First-principles data

When the initial uptake of isopropoxodimethylaluminium with no inhibitor on clean Cu(111) vs. SiOCH modelled as methylated a-SiO2 with 2.8 Si-CH3/nm² and 1.4 OH/nm² (precursor at 10 Pa) is calculated with transition-state theory on r2SCAN+rVV10 (no better than guessing on published processes) (remark: this method missed its lab check on sticking probabilities; first steps on ideal surfaces, not a film's selectivity; one patch of a glass that a learned potential made; the slab may have a lower form; this approach missed its lab check on selectivity; uptake on Cu(111) may be too high; uptake on SiOCH may be too high), the log10[uptake rate on Cu(111) / uptake rate on SiOCH] at 150 °C is 0.0, the log10[uptake rate on Cu(111) / uptake rate on SiOCH] at 250 °C is 0.0 and the log10[uptake rate on Cu(111) / uptake rate on SiOCH] at 350 °C is 0.0.